DFT results

Sc₅Te₄ (I4/m), NSP calculation
functional: r²SCAN
mass density: 4.96 g/cm³
atomization energy per atom: 4.39 eV per atom
D(E_F): 1.157 per eV per atom